bare β-Ga2O3(010), surface Ga atom (bonded to 4 O, and to N of the adsorbate; 0.2 Å below the adsorbate-free surface's top heavy atom) beside reacted SiMe2(NMe2)2 (split into C4H12NSi (on Ga and O) and C2H6N (on Ga)), coverage 0.73 per nm² by PBEsol ΔSCF on r²SCAN+rVV10 geometries (remark: its lab check passed, but had no case like this; the surface is metastable, as it has a lower form; its calibration, in a metal, may not carry over; other products may be lower) → EB(Ga 2p3/2) (adsorbate-free surface E_vac = 0, calibrated to one experimental line) 1122.95 eV
α-cristobalite SiO2(101) surface with 4.9 single silanol groups per nm², Ga atom (in a molecule with no bond to the surface; bonded to C) of intact adsorbed GaMe, coverage 0.61 per nm² by r²SCAN ΔSCF on r²SCAN+rVV10 geometries (remark: its lab check passed, but had no case like this; its calibration, in a metal, may not carry over; at best metastable, as a reacted form is lower) → EB(Ga 2p3/2) (adsorbate-free surface E_vac = 0, calibrated to one experimental line) 1122.72 eV